Computed values

DD-RSH-CAM with spin-orbit coupling predicts that hafnium trisulfide (P2_1/m, #11) has a calculated bandgap difference (lowest direct − fundamental, DD-RSH-CAM) of 0.04 eV.
DD-RSH-CAM with spin-orbit coupling predicts that Mg2ZnS3 (Cc) has a calculated bandgap difference (lowest direct − fundamental, DD-RSH-CAM) of 0.00 eV.
DD-RSH-CAM with spin-orbit coupling predicts that AgC6O2N2H5S (P2_1/c, #14) has a calculated bandgap difference (lowest direct − fundamental, DD-RSH-CAM) of 0.09 eV.
DD-RSH-CAM with spin-orbit coupling predicts that CdZn2Te3 (Imm2, #44) has a calculated bandgap difference (lowest direct − fundamental, DD-RSH-CAM) of 0.00 eV.
DD-RSH-CAM with spin-orbit coupling gives monoclinic Cu2SiS3 a calculated bandgap difference (lowest direct − fundamental, DD-RSH-CAM) of 0.00 eV.
DD-RSH-CAM with spin-orbit coupling predicts that HgZn2Te3 (Cc, #9) has a calculated bandgap difference (lowest direct − fundamental, DD-RSH-CAM) of 0.00 eV.
DD-RSH-CAM with spin-orbit coupling predicts that NaTa3O8 (Ibam, #72) has a calculated bandgap difference (lowest direct − fundamental, DD-RSH-CAM) of 0.18 eV.
DD-RSH-CAM with spin-orbit coupling predicts that BaBi2O6 (P-31m) has a calculated bandgap difference (lowest direct − fundamental, DD-RSH-CAM) of 0.01 eV.
DD-RSH-CAM with spin-orbit coupling gives AgScSe2 (P-3m1, #164) a calculated bandgap difference (lowest direct − fundamental, DD-RSH-CAM) of 0.87 eV.
DD-RSH-CAM with spin-orbit coupling predicts that Ga2SiS (I-42d, #122) has a calculated bandgap difference (lowest direct − fundamental, DD-RSH-CAM) of 0.19 eV.
DD-RSH-CAM with spin-orbit coupling gives NaCd2InTe4 (I-42m, #121) a calculated bandgap difference (lowest direct − fundamental, DD-RSH-CAM) of 0.00 eV.
DD-RSH-CAM with spin-orbit coupling predicts that AgMgCdInTe4 (I-4, #82) has a calculated bandgap difference (lowest direct − fundamental, DD-RSH-CAM) of 0.00 eV.
DD-RSH-CAM with spin-orbit coupling gives SnGeS3 (P2_1/c, #14) a calculated bandgap difference (lowest direct − fundamental, DD-RSH-CAM) of 0.13 eV.
DD-RSH-CAM with spin-orbit coupling gives CaGe(BO3)2 (R-3, #148) a calculated bandgap difference (lowest direct − fundamental, DD-RSH-CAM) of 0.13 eV.
DD-RSH-CAM with spin-orbit coupling gives BaCu2O2 (I4_1/amd, #141) a calculated bandgap difference (lowest direct − fundamental, DD-RSH-CAM) of 0.00 eV.
DD-RSH-CAM with spin-orbit coupling gives AgZn2InS4 (I-42m, #121) a calculated bandgap difference (lowest direct − fundamental, DD-RSH-CAM) of 0.00 eV.